At the r²SCAN level, RbTl2Ga3F12 (R-3m) shows a cell volume per atom of 15.6 Å^3/atom.
At the r²SCAN level, Sc4GaSiN2 (P-6m2) shows a shortest Sc–N distance of 2.22 angstrom, a shortest Sc–Si distance of 2.82 angstrom and a shortest Sc–Ga distance of 2.94 angstrom.